| crystal | space group | functional | plasma energy ħω_p (r2SCAN) [eV] | r2SCAN square-wire resistivity ρ (w = 8 nm, T = 300 K) [μΩ·cm] | phonon contribution to the resistivity at 77 K (Ziman formula, r2SCAN meta-GGA) [μΩ·cm] | electron mean free time in the Drude model at 300 K [fs] | temperature coefficient of the phonon-limited resistivity at 300 K in r2SCAN [% per K] | resistivity ratio of the least conductive to the most conductive direction at the r2SCAN level |
|---|---|---|---|---|---|---|---|---|
| La5Pd2Al3 | Cmcm, #63 | r2SCAN meta-GGA | 1.77 | 234.5 | 52.73 | 6.2 | 0.346 | 1.51 |